Simulation summary

HSE06-D3(BJ)//r2SCAN+rVV10 with a CCSD(T) cluster correction gives the reaction H2(g) + Cl* → H* + HCl(g) (exchange with a surface group; the two bonds swap partners) at a surface Si atom on Cl-covered Si(111) (1.15 nm² cell) (remark: not checked against measurements) a precursor-state adsorption energy before reaction (negative = bound) of -0.04 eV, an energy of the separated products relative to the separated reactants of 0.70 eV, a reaction energy to the adsorbed product state, referenced to the separated reactants, before desorption of 0.53 eV and a product desorption energy of 0.18 eV. r2SCAN+rVV10 gives a regular Si-O bond near the interface of SiO2 on Si0.75Ge0.25(001) strained to Si (0.6 Å into the Si0.75Ge0.25 from interface 1, total charge 0, reaction: Si-O + H2O → Si-OH + H-O) (remark: one path at one site in one model; not checked against measurements) a forward activation energy of 1.64 eV. HSE06 on r2SCAN geometries gives an O atom (bonded to 3 In at 2.06 to 2.19 Å) in amorphous 10:1:1 indium-gallium-zinc oxide (defect-free, melt-quenched sample 1) (remark: such values missed their lab check; a learned potential made the glass) a ¹⁷O quadrupolar coupling constant C_Q of 2.18 MHz. PBEsol (partly with r2SCAN force constants) + T-matrix and Boltzmann transport gives substitutional Cd (Cd_C) in diamond (carbon) (charge state +1, 3 unpaired electrons, free-carrier scattering neglected) (remark: the same calculation in r2SCAN missed its lab check on dopants that give free carriers; leaves out scattering by the defect's spin or reorientation; from a small supercell, whose images affect the defect strongly) a defect concentration giving Δκ_L/κ_L,0 = −10% at 300 K of 1.4e+18 per cm³ and a defect concentration giving Δκ_L/κ_L,0 = −50% at 300 K of 2e+19 per cm³. PBE0-D3(BJ)//ωB97X-D3(BJ) gives the gas-phase ion-pair formation e⁻ + RhFCl2 → RhCl2⁺ + F⁻ + e⁻ (remark: not checked against measurements; a ground state's spin is unsure) a 0 K thermochemical threshold energy of 9.63 eV. r2SCAN+rVV10//rev-vdW-DF2 predicts that the reaction CHCHCH* → C2H2* + CH* on Si-terminated PtSi(011) (axes b < a < c) (remark: not checked against measurements; the surface itself rearranges) has a ΔE of reaction with adsorbates at infinite separation of 1.31 eV. HSE06-D3//r2SCAN+rVV10 predicts that RuCp2 adsorbed on bare InP(110) (coverage 0.68 per nm², intact) (remark: the same calculation in r2SCAN+rVV10 missed its lab check) has an E_ad (negative values indicate attraction to the surface) of -0.90 eV. DD-r2SCAN predicts that an Ir atom occupying a Ga lattice site (Ir_Ga) in IGZO in P2/m (ordered-cation model, N↑ − N↓ equivalent to 0 μB at q = +2 and 1 μB at q = +1) (remark: a lower electronic state was found; such values missed their lab check) has a vertical PL energy, conduction band electron captured by the defect at q = +2 of 0.97 eV, a vertical excitation energy from the defect level to the CBM, initial charge state +1 of 3.56 eV, a photon energy of vertical emission on hole capture at charge +1, if radiative of 0.52 eV and an E_abs for hole photoemission to the valence band from q = +2 (vertical) of 3.11 eV. r2SCAN+rVV10//rev-vdW-DF2 gives the elementary step CHNH2* + * → CHNH* + H* on Ru(10-11) (remark: not checked against measurements) a ΔE of reaction with adsorbates at infinite separation of -0.85 eV. r2SCAN predicts that an O atom (bonded to 2 In and 1 Ga at 1.84 to 2.20 Å) in amorphous In-Ga-O with In:Ga = 1:1 (defect-free, melt-quenched sample 4) (remark: such values missed their lab check; a learned potential made the glass) has a ¹⁷O quadrupolar coupling constant C_Q of 2.75 MHz and a η (EFG) of 0.84. rev-vdW-DF2 with spin-orbit coupling gives the AcBbA BcCaB structure of bilayer α-In2Se3 with octahedral sides out and tetrahedral sides in (stacking read from the bottom up, capitals denote anions, doped in a symmetric double-gate geometry, carrier temperature 300 K, ions clamped, steps taken as upper minus lower vacuum after extrapolating each to halfway between the outermost atomic planes) (remark: the same calculation in r2SCAN+rVV10 missed its lab check) a potential step ΔV at 3×10¹³ cm⁻² electron doping of -19.4 mV. PBEsol gives tungsten in Im-3m (under uniaxial tension along [210], all other stress components relaxed) a true stress at 12.5% tensile strain of 30.2 GPa, a true stress at 13.8% tensile strain of 29.7 GPa and a true stress at 15% tensile strain of 28.6 GPa. r2SCAN with semicore states predicts that an O atom (bonded to 1 In and 2 Ga at 1.84 to 2.34 Å) in amorphous 3:1:2 indium-gallium-zinc oxide (defect-free, melt-quenched sample 6) (remark: such values missed their lab check; a learned potential made the glass) has a ¹⁷O quadrupolar coupling constant C_Q of 4.45 MHz. ωB97M-V//PBE0-D3(BJ) gives the gas-phase reaction Ga(acac)3 + HF → GaF(acac)2 + Hacac (acac: acetylacetonato) (remark: not checked against measurements) an enthalpy change of the reaction at 298 K of 20.9 kJ mol⁻¹, a reaction Gibbs energy, Δ_rG, at T = 298 K and p = 1 bar of 1 kJ mol⁻¹, a reaction Gibbs energy, Δ_rG, at T = 500 K and p = 1 bar of -14 kJ mol⁻¹ and a reaction Gibbs energy, Δ_rG, at T = 700 K and p = 1 bar of -27 kJ mol⁻¹. rev-vdW-DF2 gives the band of the torsion of CH3 bonded to N (mixed with the skeletal bend at Hf bonded to Ge and three N; 3 modes per cell) at the reacting site after the step Ge-H* + Hf(NMe2)4 → Ge-Hf(NMe2)3* + HNMe2 on Ge(100)-(2×1), with one H on each dimer atom (1.3 nm² cell) (remark: not checked against measurements; the product may have lower forms) an infrared band strength per cell for out-of-plane polarisation of 12 km/mol. RPBE on r2SCAN+rVV10 geometries gives a shorted capacitor of tetragonal (P4mm) BaTiO3 (001) between RuO2-ended SrRuO3(001) electrodes (17 cation planes thick, ending in BaO, cubic perovskite SrRuO3 strained to fit the film, abrupt single-domain model, with Sr in place of all the outermost cations at its top interface, at the top electrode) (remark: the same calculation in r2SCAN+rVV10 missed its lab check; sensitive to spin; a band edge may be pinned at the Fermi level; includes any change in the interface's bonding) an electron barrier with polarization pointing away from the electrode minus that with it pointing toward the electrode of 0.74 eV. r2SCAN predicts that Vac_Zn-mediated Li_Zn diffusion in wurtzite zinc oxide (path: the lowest for long-range travel within one plane, charge -3) (remark: the pair may not be bound; a rival form or path lies close; a loosely converged saddle; not checked against measurements) has a ΔP_min, lowest principal value of the transition-state elastic dipole tensor less the orientational average of the ground-state one (P > 0 for expansion) of -8.6 eV, a middle principal value of the elastic dipole difference between the transition state and the orientational average of the ground state, positive for expansion of -3.3 eV and a highest principal value of the activation elastic dipole tensor (saddle point minus orientation-averaged ground state, positive for expansion) of -0.3 eV. r2SCAN+rVV10 gives (Zn, Ti)-codoped w-AlN with Zn on 16.7% and Ti on 16.7% of cation sites ((0001) film, biaxial strain ε = +2%, one quasi-random cation arrangement in an Al32Zn8Ti8N48 cell) an effective coordination number around Al of 3.9, an average bond length l_av of Al of 1.906 Å, an effective coordination number around Zn of 3.9, an average bond length l_av of Zn of 2.043 Å, an effective coordination number around Ti of 3.9 and an average bond length l_av of Ti of 1.934 Å. PBEsol ΔSCF on r2SCAN+rVV10 geometries gives a C atom (bonded to 2 H and 2 C; C-C 1.52 Å; one of 3 alike) of intact adsorbed HexSH on half-monolayer (2×1) phase of O in triply coordinated sites on Mo(110) (0.89 nm⁻² coverage) (remark: its lab check passed, but had no case like this; at best metastable, as a reacted form is lower; the hole is probably overscreened in this small cell) a C 1s BE (vs. E_F, one-point calibration to experiment) of 284.55 eV. HISS + transition-state theory with a kT/h prefactor gives an oxygen vacancy near the a-Al2O3/β-Ga2O3(-201) interface (6.0 Å into the β-Ga2O3 from interface 1, total charge 0, reaction: the O vacancy + H2 → 2 H on its cations) (remark: one path at one site in one model; the H2 is bound to the site; not checked against measurements) a log10 k_−1 (k_−1 in s⁻¹, reverse step, ZPE-corrected) at 125 °C of -13.8 and a log10 k_−1 (k_−1 in s⁻¹, reverse step, ZPE-corrected) at 400 °C of -2.7. ωB97M-V/SMD//B3LYP-D4 predicts that the aqueous cleavage of the Si-O bond of Si(OH)2-O in the ring Si(OH)2O(Si(OH)2O)3 (a cluster model of SiO2) by HF with H3O⁺ (associative mechanism, 3 additional explicit waters, preformed etchant complex at 1 mol/L) (remark: this method missed its lab check) has an electronic part (gas phase) of the Gibbs activation barrier at 25 °C of -94.1 kJ mol⁻¹, a ΔΔG‡_solv (continuum model, 25 °C) of 59.6 kJ mol⁻¹, a ΔZPE‡ at 25 °C of 17.0 kJ mol⁻¹, a thermal contribution to the activation enthalpy (excluding zero-point energy) at 25 °C of -4.1 kJ mol⁻¹ and an entropic component of the activation free energy (−TΔS, 25 °C) of 66.9 kJ mol⁻¹. HSE06 predicts that Cu on Al's site in α-Al2O3 in R-3c (in its lowest form at each charge) (remark: the supercell may bias an open shell's anisotropy; not checked against measurements) has a minimum principal component of the elastic dipole tensor, charge state -1, Fermi level at the valence band maximum (positive for expansion) of 1.9 eV, an elastic dipole P_mid (intermediate eigenvalue, positive for outward expansion of the crystal), charge -1, E_F = VBM of 10.3 eV and a most positive principal value of the elastic dipole tensor for charge state -1, Fermi level pinned at the VBM (positive for an expansive defect) of 13.7 eV. r2SCAN + Landauer transport gives Σ3 (112)[1-10] symmetric tilt grain boundary of CsCl-structured NiAl with substitutional S on Al sites (1.24 at/nm² of solute) (remark: this method missed its lab check on pure metals' clean boundaries; may not be converged) a RA_doped − RA_clean of 0.173 fΩ m², a specific resistance of 0.463 fΩ m², a mean reflection coefficient for electrons of 32.7 % and a G/A (Landauer) of 0.7048 ×10¹⁵ S/m². r2SCAN-D4//ωB97X-D3(BJ) predicts that the gas-phase dissociative ionization e⁻ + Sn(tBu)(NMe2) → Sn(NMe2) + tBu⁺ + 2 e⁻ (remark: not checked against measurements) has a 0 K thermochemical threshold energy of 8.41 eV.